Simulation summary

| crystal | symmetry | system | experiment | theory | remark | electron work function [eV] |
|---|---|---|---|---|---|---|
| 4H-Ag | No. 194 | (0001) surface, film thickness 7.1 Å | Ag (Fm-3m): work function = 4.52 eV | r2SCAN | - | 4.4 |
| Th2SiGe | - | (010)-oriented film, thickness t ≈ 12 Å (ordered-cell indices), Lu substitution at the outermost Th sites | - | PBEsol | - | 3.7 |
| orthorhombic OsB2 | - | (100) surface, film thickness 5.7 Å | - | PBEsol | - | 5.2 |
| Pt2GeSi | No. 11 | (010) surface, film thickness 5.5 Å | - | PBEsol | - | 4.8 |
| TaAsP | No. 12 | (010) surface, film thickness 8.3 Å | - | PBEsol | - | 4.7 |
| orthorhombic PtGe | - | (001) surface, film thickness 9.1 Å | - | optB88-vdW | - | 4.8 |
| TiSSe | - | Br-on-Se substitution (Br_Se) in a sheet, 8.33% Br-doped | - | PBE | doubtful | 5.4 |
| TaWS4 | Pmma | sheet, 4 layers | - | optB88-vdW | - | 6.1 |
| RuIr | No. 164 | (10-10) surface, film thickness 9.4 Å | - | r2SCAN | - | 5.2 |
| 1T-VS2 | P-3m1 | sheet, 4 layers | - | r²SCAN+D3(BJ) | - | 5.6 |
| TaS2 | - | neutral vacancy on the S sublattice (V_S) in a sheet, supercell size: 36 atoms | - | PBEsol | - | 5.7 |
| MgCdZn2O4 | No. 38 | (010) surface, film thickness 11.8 Å | - | vdW-DF | - | 5.2 |
| InGaBi2 | P-4m2 | (001) surface, 19.2 Å film | - | PBEsol | - | 4.3 |
| InAlSTe2 | - | 2D sheet | - | PBEsol | doubtful | 5.5 |
| fluorite-type Al2Cu | No. 225 | (110) surface, film thickness 6.1 Å | - | PBE+D4 | - | 4.5 |
| CoSn2 | No. 140 | (101) surface, film thickness 4.1 Å | - | r2SCAN | - | 4.5 |